Calculated properties

Q: What does r2SCAN+rVV10 give for the reaction GeH3Cl(g) → GeH3* + Cl* (dissociative adsorption) at two neighbouring rebonded atoms at a step's foot (bare Si and bare Si) on Si(001)-(2×1) with SB steps having rebonded edges and H passivation away from the reaction site (4.73 nm² surface cell)?
A: The Ge-Si distance at the transition state (a bond that the reaction forms) is 3.25 Å, the Cl-Si distance at the transition state (a bond that the reaction forms) is 2.28 Å, the Ge-Cl distance at the transition state (a bond that the reaction breaks) is 2.40 Å and the lower bound on the transition state's imaginary frequency is 181 cm-1.